Calculated properties

Crystal & Symmetry & Functional & Remark & Result \\
\hline
HfN6Ti5 & P-6m2 & PET-MAD-S 1.6 (machine-learned potential) & - & elastic constant C44 147.1 GPa; Poisson's ratio (Hill average) 0.204; longitudinal speed of sound in a polycrystal 8.446 km/s; transverse speed of sound in a polycrystal 5.148 km/s; elastic Debye temperature 790.4 K \\
CdLa2Si & Fm-3m & PBEsol & - & elastic constant C44 34.77 GPa; Drude plasma energy (mean over directions) 3.613 eV; resistivity times mean free path, ρλ (mean over directions) 19.14 10⁻¹⁶ Ω m²; Poisson's ratio (Hill average) 0.333; longitudinal speed of sound in a polycrystal 3.726 km/s; transverse speed of sound in a polycrystal 1.864 km/s \\
HfO4Pt & I4_1md & SevenNet-l3i5+D3(BJ) (machine-learned potential) & - & elastic constant C44 70.67 GPa; Poisson's ratio (Hill average) 0.369; longitudinal speed of sound in a polycrystal 5.572 km/s; transverse speed of sound in a polycrystal 2.539 km/s; elastic Debye temperature 372.5 K \\
In2TiZn & P4/mmm & HSE06 & doubtful: differences from other cells or methods may come from unequal k-meshes, smearings or other settings & elastic constant C44 46.20 GPa \\
AlAu2Cu2InTi2 & P-4m2 & PET-OMat-S (machine-learned potential) & - & elastic constant C44 65.82 GPa; Poisson's ratio (Hill average) 0.382; longitudinal speed of sound in a polycrystal 4.148 km/s; transverse speed of sound in a polycrystal 1.813 km/s; elastic Debye temperature 241.1 K \\
Lu6S12Te & R-3 & PET-OMat-S (machine-learned potential) & - & elastic constant C44 16.50 GPa; Poisson's ratio (Hill average) 0.404; longitudinal speed of sound in a polycrystal 3.798 km/s; transverse speed of sound in a polycrystal 1.524 km/s; elastic Debye temperature 181.1 K \\
As5Ga7PSb & R3m & PBEsol & - & elastic constant C44 36.47 GPa; Poisson's ratio (Hill average) 0.251; Vickers hardness (empirical estimate) 6.047 GPa; longitudinal speed of sound in a polycrystal 4.807 km/s; transverse speed of sound in a polycrystal 2.771 km/s; elastic Debye temperature 321.7 K \\
AlCuHg2Te4 & I-4 & PBEsol & - & elastic constant C44 26.12 GPa; Poisson's ratio (Hill average) 0.329; longitudinal speed of sound in a polycrystal 3.288 km/s; transverse speed of sound in a polycrystal 1.660 km/s; elastic Debye temperature 177.6 K \\